Calculated properties

PBE+D4 gives Al1 Ga1 In4 N6 (Cm) a hole effective mass mh* harmonically averaged over directions of 0.195 m_0. PBE0 gives Al2 N1 P1 (R3m) a calculated bandgap energy of 0.91 eV. PET-MAD-S 1.6 (machine-learned potential) predicts that Al2 P3 Sb1 (P3m1) has a lowest optical phonon frequency at Γ (imaginary shown as negative) of 46.85 1/cm. DFT-PBE gives Mo1 N2 Nb1 (P3m1) ([1-100], [0001] shear strain component = +1.5%) an average DOS within approximately ±0.2 eV of the Fermi level of 0.336 states/eV per atom, an E(ε) − E(0) of 1.662 meV/atom and a τ of 3.371 GPa. SevenNet-0 (machine-learned potential) gives AlGaAs2 (P-3m1) (remark: doubtful: it includes the strain energy of another functional's geometry) a ΔEf of -0.02 eV per atom. GW (G₀W₀@PBE) predicts that Al1 As4 Ga1 In2 (Pmm2) has a calculated bandgap energy of 0.92 eV. DFT-r2SCAN gives BN (Fm-3m) (remark: doubtful: it includes the strain energy of another functional's geometry) a total energy with respect to the P63/mmc structure of 1930 meV/atom. optB86b-vdW predicts that C6 Si5 Sn1 (P3m1) has a calculated lowest direct band-gap energy E_dir of 2.583 eV. SevenNet-l3i5 (machine-learned potential) gives Nb1 O5 W1 (Amm2) a lowest optical phonon frequency at Γ (imaginary shown as negative) of -96.26 1/cm. DFT-PBE gives Al2 Ga1 In1 O6 (R3) (+2% equibiaxial strain in (0001), other strain components zero) (remark: doubtful) a hole effective mass mh* harmonically averaged over directions of 3.247 m_0. DFT-PBE gives Au1 Mg2 Ni1 (P4/mmm) (-1% (110) biaxial strain) a cell volume per atom of 16.2 A^3/atom. DFT-PBE gives zinc-blende CdSe (F-43m) (+2% biaxial strain in the (001) plane) a lowest optical phonon frequency at Γ (imaginary shown as negative) of 151.5 1/cm.